Calculated properties

| compound | space group | system | theory | remark | mean nearest-neighbour distance [Å] |
|---|---|---|---|---|---|
| GeSiO4 | P21 | - | DFT-PBEsol | doubtful | 1.678 |
| monoclinic LiNaSb2Se4 | P21/m | SL with (m, n) = (2, 2) | DFT-r2SCAN | doubtful: differences from other cells or methods may come from unequal k-meshes, smearings or other settings | 2.689 |